DFT results

Y6InSi2 in Immm, orthorhombic | r2SCAN | B_0: 62 GPa
ZnMnGeO4(100) surface in Pnma, orthorhombic | r2SCAN | ionisation energy: 4.2 eV
Ce2FeRu3 in R-3m, neutral Fe vacancy, Fe-rich | r2SCAN+rVV10 | energy of formation: 1.7 eV
Na9ScMo6O24(01-12) surface in R-3, rhombohedral | r2SCAN | surface formation energy: 0.4 J m⁻²
V2Mo2O11 in R-3m | r2SCAN+rVV10 | mass density: 3.80 g/cm³ | E_hull (compound itself excluded from the hull): 117 meV/atom | crystal binding energy relative to isolated atoms: 5.72 eV per atom
Ca6HfO8 in Fm-3m, cubic | r2SCAN | cell volume per atom: 14 Å^3/atom
Mg2Co3Si in P63/mmc | r2SCAN | formation enthalpy: -0.2 eV per atom
Ru4Rh5(0001) surface in R-3m, rhombohedral, slab: large | RPBE | energy of hydrogen adsorption with the revised Perdew–Burke–Ernzerhof (RPBE) functional: -0.393 eV